First-principles data

DFT-PBEsol gives FeCoNi6 (space group P4/mmm) a lowest optical phonon at the zone centre (negative if imaginary) of 151.1 cm⁻¹.
rVV10 gives triclinic C28H14Cl2N4 (space group P-1) a lowest optical phonon at the zone centre (negative if imaginary) of 51.30 cm⁻¹.
DFT-HSE06 gives rhombohedral BaPdCuGa (space group R3m) a lowest optical phonon at the zone centre (negative if imaginary) of 43.81 cm⁻¹.
MACE-MPA-0 (machine-learned potential) predicts that cubic PbSnBi2 (space group Fm-3m) has a lowest optical phonon at the zone centre (negative if imaginary) of 50.43 cm⁻¹.
r²SCAN+D3(BJ) predicts that monoclinic C6H7NO3 (space group P21/m) (at 6 GPa) has a lowest optical phonon at the zone centre (negative if imaginary) of -111.2 cm⁻¹.
DFT-PBEsol predicts that Ga2Al3As4Sb (space group Imm2) has a lowest optical phonon at the zone centre (negative if imaginary) of 48.01 cm⁻¹.
rev-vdW-DF2 predicts that hexagonal GeC (space group P63/mmc) has a lowest optical phonon at the zone centre (negative if imaginary) of -25.07 cm⁻¹.
PET-OMat-S (machine-learned potential) predicts that cubic CrMn2Ni (space group Fm-3m) has a lowest optical phonon at the zone centre (negative if imaginary) of 201.9 cm⁻¹.
PET-MAD-S 1.6 (machine-learned potential) predicts that rhombohedral LiTePSe (space group R3m) has a lowest optical phonon at the zone centre (negative if imaginary) of -114.6 cm⁻¹.
PET-OMAD-S (machine-learned potential) predicts that orthorhombic RhPtCu2Al2 (space group Fmm2) has a lowest optical phonon at the zone centre (negative if imaginary) of -128.8 cm⁻¹.
EAM (force field) gives tetragonal TiCoPtAl (space group P4222) a lowest optical phonon at the zone centre (negative if imaginary) of -61.44 cm⁻¹.
MACE-MPA-0 (machine-learned potential) gives rhombohedral SnB2MoO6 (space group R-3) a lowest optical phonon at the zone centre (negative if imaginary) of 86.19 cm⁻¹.